DFT results

Within RPBE on rescaled r²SCAN geometries, the O interstitial (O(i)) in NiSi2 [Fm-3m] (lowest-energy site, O coordinated by 2 Si and 1 Ni, O from H2O with H2 as by-product) (remark: not checked against measurements) is found to have a solution energy (without zero-point energy) of 1.71 eV and a solution energy (with zero-point energy from r2SCAN) of 1.51 eV.
Within RPBE on rescaled r²SCAN geometries, one C atom captured by the Ni monovacancy in NiSi [Pnma] (C surrounded by 4 Si and 1 Ni, including the cost of creating the vacancy, relative to C in diamond and pure elemental Ni) (remark: not checked against measurements) is found to have a solution energy (without zero-point energy) of 3.23 eV.
Within r²SCAN, a Ta dopant on an Al site (Ta(Al)) in Al3Ni2 [P-3m1] (lowest-energy inequivalent site) (remark: not checked against measurements) is found to have a solution energy (against bulk Ta and bulk Al) of 1.58 eV.
One B atom captured by the C monovacancy in AlV2C [P63/mmc] (B with 6 V neighbors, incl. vacancy formation, μ_B from α-B, μ_C from elemental C) was studied in RPBE on rescaled r²SCAN geometries (remark: not checked against measurements), where its solution energy (without zero-point energy) equals 0.72 eV.
Within RPBE on r²SCAN geometries, La on Al's site in Ta2AlC [P63/mmc] (remark: not checked against measurements) is found to have a solution energy (against bulk La and bulk Al) of 3.34 eV.
Within optB86b-vdW on r²SCAN geometries, a Fe dopant on a Hf site (Fe(Hf)) in HfC [Fm-3m] (rich limits from the elemental reference phases or the onset of spontaneous vacancy formation, neglecting secondary compound phases) (remark: not checked against measurements) is found to have a solution energy (Hf-rich, Fe from bulk Fe) of 4.21 eV and a solution energy (C-rich, Fe from bulk Fe) of 2.80 eV.
Within RPBE on r²SCAN geometries, the Cd interstitial (Cd(i)) in NbC [Fm-3m] (remark: not checked against measurements; the ideal crystal is unstable in this method; it pushes an atom of C off its site) is found to have a solution energy (against bulk Cd) of 9.93 eV.
Rh on Ni's site in Ni3Si [Pm-3m] (rich limits set by the pure elements or spontaneous vacancies, ignoring other compounds) was studied in RPBE on r²SCAN geometries (remark: not checked against measurements), where its solution energy (Ni-rich, Rh from bulk Rh) equals 0.15 eV and its solution energy (Si-rich, Rh from bulk Rh) equals -0.42 eV.
An In dopant on a Zr site (In(Zr)) in ZrB2 [P6/mmm] (rich limits from the elemental reference phases or the onset of spontaneous vacancy formation, neglecting secondary compound phases) was studied in optB86b-vdW on r²SCAN geometries (remark: not checked against measurements; may not be converged with the cell's size), where its solution energy (Zr-rich, In from bulk In) equals 5.73 eV and its solution energy (B-rich, In from bulk In) equals 2.58 eV.
Within RPBE on rescaled r²SCAN geometries, one Cl atom captured by the Si monovacancy in Ni2Si [Pnma] (vacancy creation plus Cl insertion beside 9 Ni, HCl dissociating to supply Cl and give off H2, removed Si at the pure element's chemical potential) (remark: not checked against measurements) is found to have a solution energy (without zero-point energy) of 4.71 eV and a solution energy (with zero-point energy from r2SCAN) of 4.70 eV.
Within rev-vdW-DF2 on r²SCAN+rVV10 geometries, one H2 molecule in amorphous phase of GeSe (most stable site in a single supercell, center 3.35 Å from the nearest unperturbed host atom, shortest guest–host distance d(H–Se) = 3.09 Å) (remark: not checked against measurements; a learned potential made the glass) is found to have a solution energy (from the free gas, negative if bound) of -0.14 eV.
Sc on Si's site in TiSi2 [Fddd] was studied in PBEsol on r²SCAN geometries (remark: not checked against measurements), where its solution energy (against bulk Sc and bulk Si) equals 1.38 eV.
interstitial Zn in amorphous Ru50Zr50 (atom relaxed after insertion at the largest voids, unweighted mean over sites) was studied in RPBE on r²SCAN geometries (remark: not checked against measurements; a learned potential made the glass), where its solution energy (against bulk Zn) equals -0.06 eV and its solution energy at the easiest hop's saddle (against bulk Zn) equals 0.71 eV.
interstitial Ti in amorphous Ti38B25N37 (atom relaxed after insertion at the largest voids, unweighted mean over sites) was studied in RPBE on r²SCAN geometries (remark: not checked against measurements; a learned potential made the glass; the glass settled further at some sites), where its solution energy (against bulk Ti) equals -1.41 eV.
Zr on Hf's site in HfB2 [P6/mmm] (rich limits set by the pure elements or spontaneous vacancies, ignoring other compounds) was studied in RPBE on r²SCAN geometries (remark: not checked against measurements; may not be converged with the cell's size), where its solution energy (Hf-rich, Zr from bulk Zr) equals -0.06 eV and its solution energy (B-rich, Zr from bulk Zr) equals -2.99 eV.
Within r²SCAN, an Au dopant on a Si site (Au(Si)) in RuSi [Pm-3m] (remark: not checked against measurements; may not be converged with the cell's size) is found to have a solution energy (against bulk Au and bulk Si) of 2.73 eV.
Pd at a substitutional site (Pd(Hf)) in Hf [P63/mmc] was studied in optB86b-vdW on r²SCAN geometries (remark: not checked against measurements), where its solution energy (against bulk Pd) equals -0.61 eV.
Within PBEsol on r²SCAN geometries, a Re dopant on a Nb site (Re(Nb)) in NbSi2 [P6222] (remark: not checked against measurements) is found to have a solution energy (against bulk Re and bulk Nb) of 0.88 eV.
One Xe atom in hydrogenated amorphous silicon, with 10% H (modelled as H12Si108) (at one cell's lowest site, centred 2.82 Å from the nearest atom of the undisturbed glass, closest contact Xe to Si 3.05 Å) was studied in r²SCAN on r²SCAN+rVV10 geometries (remark: not checked against measurements; a learned potential made the glass), where its solution energy (from the free gas, negative if bound) equals 1.86 eV.
Within RPBE on r²SCAN geometries, a vanadium dopant on a Hf site in HfN [Fm-3m] (rich limits from the elemental reference phases or the onset of spontaneous vacancy formation, neglecting secondary compound phases) (remark: not checked against measurements) is found to have a solution energy (Hf-rich, V from bulk V) of 1.01 eV and a solution energy (N-rich, V from bulk V) of 0.25 eV.
One S atom captured by the W monovacancy in WSi2 [I4/mmm] (S coordinated by 5 Si, vacancy formation energy included, S referenced to S2 gas and removed W to elemental W) was studied in RPBE on rescaled r²SCAN geometries (remark: not checked against measurements; vacancy energies converge slowly with the cell's size in this crystal), where its solution energy (without zero-point energy) equals 4.43 eV and its solution energy (with zero-point energy from r2SCAN) equals 4.46 eV.
A Ca dopant on an Al site (Ca(Al)) in AlTi2C [P63/mmc] was studied in PBEsol on r²SCAN geometries (remark: not checked against measurements), where its solution energy (against bulk Ca and bulk Al) equals 2.18 eV.
Within RPBE on rescaled r²SCAN geometries, B trapped at a vacancy of P in MoP [P-6m2] (B next to 6 Mo, including the vacancy's formation, B taken from B2H6 with release of H2, removed P referred to the pure element) (remark: not checked against measurements) is found to have a solution energy (without zero-point energy) of 1.17 eV and a solution energy (with zero-point energy from r2SCAN) of 0.82 eV.
Within RPBE on r²SCAN geometries, the Au interstitial (Au(i)) in RhSi [Pnma] (remark: not checked against measurements; it pushes an atom of Rh off its site) is found to have a solution energy (against bulk Au) of 3.60 eV.